DFT results

one adsorbed tin atom at a step with a triangular microfacet (B type) on the (111) surface of silver
functional: PBEsol
remark: the adatom is metastable, as it's lower once it enters or rearranges the surface
E_step − E_terrace (adatom at the lower step edge): -0.729 eV

lone Sb adatom at a square-microfaceted A step on Al(111)
functional: r²SCAN+rVV10
E_step − E_terrace (adatom at the lower step edge): -0.320 eV

a single Zr adatom at a B step (with a triangular microfacet) of Hf(0001)
functional: RPBE
E_step − E_terrace (adatom at the lower step edge): -0.969 eV

a single Sb adatom at an A step (with a square microfacet) of Ru(0001)
functional: r²SCAN+rVV10
remark: the slab's magnetism may be an artefact
E_step − E_terrace (adatom at the lower step edge): -1.075 eV

a single Mo adatom at a B step (with a triangular microfacet) of Re(0001)
functional: RPBE
E_step − E_terrace (adatom at the lower step edge): -0.645 eV

Rh/V(110), single adatom at a close-packed step
functional: PBEsol
remark: the adatom is metastable, as it's lower once it enters or rearranges the surface
E_step − E_terrace (adatom at the lower step edge): -0.655 eV

one adsorbed bismuth atom at a step with a triangular microfacet (B type) on the (111) surface of platinum
functional: r²SCAN+rVV10
remark: the slab's magnetism may be an artefact
E_step − E_terrace (adatom at the lower step edge): -0.505 eV

a single Cu adatom at a B step (with a triangular microfacet) of Ti(0001)
functional: RPBE
E_step − E_terrace (adatom at the lower step edge): -0.322 eV

Pd/Au(100), single adatom at a close-packed step
functional: PBEsol
E_step − E_terrace (adatom at the lower step edge): -0.239 eV

one adsorbed gold atom at a step with a triangular microfacet (B type) on the (111) surface of palladium
functional: RPBE
remark: the slab's magnetism may be an artefact
E_step − E_terrace (adatom at the lower step edge): -0.485 eV

Zn/W(110), single adatom at a close-packed step
functional: r²SCAN+rVV10
remark: the slab's magnetism may be an artefact
E_step − E_terrace (adatom at the lower step edge): -0.589 eV

one adsorbed molybdenum atom at a step with a triangular microfacet (B type) on the (0001) surface of cobalt
functional: RPBE
E_step − E_terrace (adatom at the lower step edge): -0.649 eV